## the reaction SiH2F2* → SiHF2* + H* on Si-terminated tetragonal MoSi2(112)
RPBE//rev-vdW-DF2 results
remark: the barrier may be too low, as DFT didn't follow the whole path
activation barrier relative to the adsorbed reactant: 0.55 eV
E_TS relative to the gas-phase reactant: 0.64 eV

## loss of one Cl atom from adsorbed Hf(NH2)Cl4 to the Hf/N-terminated HfN(100) surface, leaving Hf(NH2)Cl3* and Cl*
r2SCAN+rVV10//rev-vdW-DF2 results
remark: the same calculation in rev-vdW-DF2 missed its lab check; the program warned about an electronic state
activation barrier relative to the adsorbed reactant: 0.73 eV

## surface reaction Ta(NH2)I2* → TaI2* + NH2* on the N termination of ε-phase TaN(10-11)
rev-vdW-DF2 results
remark: this method missed its lab check
activation barrier relative to the adsorbed reactant: 0.65 eV

## MoN(a) → Mo(a) + N(a) dissociation step on the Mo(111) facet
rev-vdW-DF2 results
remark: this method missed its lab check
activation barrier relative to the adsorbed reactant: 0.79 eV